r2SCAN meta-GGA run on Nb4CuGaC2 [P-6m2] finished: Nb 4d PDOS at EF (states/eV/Nb atom) = 0.69, Cu 3d PDOS at EF (states/eV/Cu atom) = 0.20, Ga 4s PDOS at EF (states/eV/Ga atom) = 0.005, Ga 4p PDOS at EF (states/eV/Ga atom) = 0.070, C 2p PDOS at EF (states/eV/C atom) = 0.044
r2SCAN meta-GGA run on Hf2Ta2Ru [I4/mmm] finished: Hf 5d PDOS at EF (states/eV/Hf atom) = 0.87, Ta 5d PDOS at EF (states/eV/Ta atom) = 1.15, Ru 4d PDOS at EF (states/eV/Ru atom) = 0.37
r2SCAN meta-GGA run on ZrPtSb [Pnma] finished: Zr 4d PDOS at EF (states/eV/Zr atom) = 1.28, Pt 5d PDOS at EF (states/eV/Pt atom) = 0.40, Sb 5s PDOS at EF (states/eV/Sb atom) = 0.025, Sb 5p PDOS at EF (states/eV/Sb atom) = 0.22
r2SCAN meta-GGA run on Y6C2O2N [C2/m] finished: Y 4d PDOS at EF (states/eV/Y atom) = 0.34, C 2p PDOS at EF (states/eV/C atom) = 0.051, O 2p PDOS at EF (states/eV/O atom) = 0.026, N 2p PDOS at EF (states/eV/N atom) = 0.022